crystal	space group	system	functional	result
ZrMnRhGe	F-43m	on the lattice of TiMnRhGe	PBEsol	largest spin moment on one atom 0.000 μB; Poisson's ratio (Hill average) 0.335; longitudinal speed of sound in a polycrystal 6.818 km/s; transverse speed of sound in a polycrystal 3.400 km/s; elastic Debye temperature 484.1 K
K2MnCl4Br2	I4/mmm	+2.4% uniaxial strain along [001]	r2SCAN	largest spin moment on one atom 3.077 μB
monoclinic Na3Mn2BiO6	C2	+2.25% biaxial strain in the (001) plane	EV93	largest spin moment on one atom 3.599 μB
rhombohedral GaCoF6	R-3	-	HSE06	largest spin moment on one atom 3.343 μB
tetragonal SrCuF4	I4/mcm	-	PBEsol	largest spin moment on one atom 0.692 μB
SrMg2NiF8	P2/m	spins parallel	LDA+U	largest spin moment on one atom 1.812 μB
monoclinic Ba2IrInO6	C2/m	-	r2SCAN	largest spin moment on one atom 1.117 μB
rhombohedral La2FeCoO6	R-3	-2.25% uniaxial strain along [0001]	B3PW91	largest spin moment on one atom 4.067 μB